DFT results

GeSi<sub>2</sub>N<sub>4</sub> (#9), Bi<sub>Ge</sub>, 1 in 4 by r²SCAN+rVV10 => total magnetic moment per cell 1 μB, largest local spin magnetic moment μ<sub>spin</sub> 0.194 μB
MgCd<sub>2</sub>Te<sub>3</sub> (#156), Sb<sub>Te</sub> (next to 4 Cd), 1 in 12 by LDA (remark: doubtful) => total magnetic moment per cell 0.405 μB, largest local spin magnetic moment μ<sub>spin</sub> 0.070 μB
ZrHfO<sub>4</sub> (#119), Al<sub>Hf</sub>, 1 in 5 by PBE => total magnetic moment per cell 1 μB, largest local spin magnetic moment μ<sub>spin</sub> 0.176 μB
HfZrS<sub>4</sub>, V<sub>S</sub><sup>0</sup> (next to 2 Hf and 1 Zr) in a sheet, 36-atom cell by PBEsol (remark: doubtful) => total magnetic moment per cell 0.487 μB, largest local spin magnetic moment μ<sub>spin</sub> 0.053 μB
Ga<sub>4</sub>Se<sub>3</sub>S (#156), I<sub>Se</sub> (site 2 of 3), 1 in 12 by PBE+D3 (remark: doubtful) => total magnetic moment per cell 0.111 μB, largest local spin magnetic moment μ<sub>spin</sub> 0.018 μB
InAl<sub>3</sub>O<sub>6</sub> (#146), V<sub>Al</sub><sup>0</sup> (site 1 of 3), 40-atom cell by WC => total magnetic moment per cell 3 μB, largest local spin magnetic moment μ<sub>spin</sub> 0.374 μB
Sc2O3 (R-3c), neutral Sc interstitial, 40-atom cell by r²SCAN+rVV10 (remark: doubtful) => total magnetic moment per cell 0.000 μB, largest local spin magnetic moment μ<sub>spin</sub> 0.000 μB
Y<sub>2</sub>ScIn<sub>3</sub>N<sub>6</sub> (#5), C<sub>N</sub> (site 3 of 3), 5.56% C by PBEsol (remark: doubtful) => total magnetic moment per cell 0.226 μB, largest local spin magnetic moment μ<sub>spin</sub> 0.062 μB
Pb<sub>2</sub>ZrGeO<sub>6</sub> (#107), N<sub>O</sub> (site 3 of 3), 16.7% N by LDA (remark: doubtful) => total magnetic moment per cell 0.148 μB, largest local spin magnetic moment μ<sub>spin</sub> 0.068 μB
BiSbSe<sub>3</sub>, Mn<sub>Bi</sub> in a sheet, 25% Mn by rSCAN => total magnetic moment per cell 4 μB, largest local spin magnetic moment μ<sub>spin</sub> 3.965 μB
In<sub>4</sub>TeSe<sub>2</sub>S (#156), As<sub>Se</sub> (site 2 of 2), 12.5% As by PBE+D3(BJ) (remark: doubtful: the moment doesn't fit the electron count, so bands are partly filled on this k-mesh) => total magnetic moment per cell 0.677 μB, largest local spin magnetic moment μ<sub>spin</sub> 0.052 μB
InGaAs<sub>2</sub> (#160), As<sub>In</sub><sup>0</sup> (site 2 of 2), 32-atom cell by PW91 => total magnetic moment per cell 0.001 μB, largest local spin magnetic moment μ<sub>spin</sub> 0.000 μB
ZnSiN<sub>2</sub> (#166), V<sub>N</sub><sup>0</sup>, 28-atom cell by AM05 => total magnetic moment per cell 0.906 μB, largest local spin magnetic moment μ<sub>spin</sub> 0.082 μB
Al2PAs (R3m), neutral P interstitial, under -1% of biaxial strain in the (0001) plane ({111} on the underlying cubic axes), 28-atom cell by PBE (remark: doubtful: the moment doesn't fit the electron count, so bands are partly filled on this k-mesh) => total magnetic moment per cell 0.865 μB, largest local spin magnetic moment μ<sub>spin</sub> 0.100 μB
BiSbSeTe2, I substituting for Te (site 2 of 4) in a sheet, 1 in 8 by PBE (remark: doubtful) => total magnetic moment per cell 0.298 μB, largest local spin magnetic moment μ<sub>spin</sub> 0.018 μB
Li<sub>16</sub>Nb<sub>2</sub>N<sub>8</sub>O (#148), S<sub>N</sub> (site 1 of 2), 1 in 8 by PBE => total magnetic moment per cell 1 μB, largest local spin magnetic moment μ<sub>spin</sub> 0.273 μB